First-principles data

bare α-Al2O3(0001), C atom (in C4H10AlO; bonded to 3 H and C; one of 2 alike) of reacted AlMe2(OiPr) (split into C4H10AlO (on Al and O) and CH3 (on Al)), coverage 0.73 per nm²
functional: r2SCAN on r2SCAN+rVV10 geometries
remark: other products may be lower
Bader effective charge of carbon in the ground state: -0.01 e
atoms-in-molecules (AIM) charge on C with the core vacancy present and its charge counted: -1.11 e
number of electrons gained by the adsorbate on core-hole formation from Bader analysis, which overestimates the charge transfer: 0.09
CLS_max − CLS_min for C 1s over like atoms (initial state): 0.19 eV

4H-SiC, lithium atom occupying a silicon lattice site, 2a site, 4-fold coordinated by C, average neighbour distance 1.88 Å, at the chemical potentials giving the lowest formation energy, μ_Li = -0.17 eV and μ_Si = -0.58 eV referenced to the elements
functional: r2SCAN with HSE06 band edges
remark: an unsure finite-size correction; not checked against measurements
charge-state -3 formation energy (EF at the VB maximum): 10.30 eV

M-phase (P21/c) ZrO₂ (110) film with 8 layers of metal ions and vacuum on both sides, with 1 × (3 O → 2 N) substitution on each surface per 39 Å² cell
functional: one-shot HSE06 on r2SCAN+rVV10 orbitals and geometries
remark: not checked against measurements; the k-mesh can miss a band edge
VBM depth below the mean vacuum level of the two faces: 5.63 eV
electron affinity averaged over both surfaces: 1.48 eV
calculated band gap (counting any surface states): 4.2 eV

Si(100)-(2×1):H, one H per surface dimer atom, reaction Si-H* + Hf(NEtMe)4 → Si-Hf(NEtMe)3* + HNEtMe (ligand exchange on a hydrogen-ended surface), 1.18 nm² slab cell
functional: r2SCAN+rVV10
formed Hf-Si bond length in the final state (FS): 2.82 Å

hydrogen-terminated Ge(110) surface, reaction GeCl2(g) + H* → GeHCl2* (insertion in a surface bond) at a surface Ge atom, 1.36 nm² slab cell
functional: RPBE//r2SCAN+rVV10
remark: not checked against measurements
energy barrier measured from the adsorbed state: 1.34 eV
relative energy of the transition state (zero = separated reactants): 1.34 eV
reverse activation energy: 1.52 eV

TiNCl₃* dissociation into TiCl₃* and N* on the N/Ti-terminated TiN(100) surface
functional: RPBE//rev-vdW-DF2
forward barrier Ea,fwd, referenced to the adsorbed reactant: 2.60 eV

monoclinic HfO2 in P21/c, Sn on Hf's site next to a vacancy of O, on the O site with 3 Hf neighbours at a mean 2.08 Å, net spin 0 μB at charge +2 and 1 μB at charge +1, in a metastable form at charge +1
functional: HSE
remark: one charge is never the lowest (negative U)
total mass-weighted distortion ΔQ (+2/+1): 3.96 amu^½ Å
maximum ionic displacement between the +2 and +1 charge states: 0.43 Å

β-Si3N4 in P63/m, Ge on Si's site next to Si on N's site, charge +3, Cs symmetry, local vibrational mode: the 4th highest of 4, mostly of atoms other than the defect's Si, in a phonon gap
functional: r²SCAN
remark: its lab check passed, but had no case like this; may lie within the host's longitudinal optical band
harmonic vibrational wavenumber: 758 cm⁻¹
ω_harm (defect ²⁸Si → ³⁰Si): 757 cm⁻¹